DFT results

An O atom (bonded to 2 In, 1 Ga and 1 Zn at 1.88 to 2.21 Å) in amorphous InGaZnO4 quenched at 3 K/ps (quenched, defect-free, sample ID 8) was studied in r2SCAN with semicore states (remark: such values missed their lab check; a learned potential made the glass; the sign means little, as η is near 1), where its ¹⁷O quadrupole coupling constant (C_Q) equals 1.74 MHz.